1. Ga2AlN2P (space group P3m1): WC (remark: doubtful: it includes the strain energy of another functional's geometry) energy of formation -0.49 eV per atom
2. Ca4As2BrI (space group R-3m): AM05 (remark: doubtful: it includes the strain energy of another functional's geometry) energy of formation -1.48 eV per atom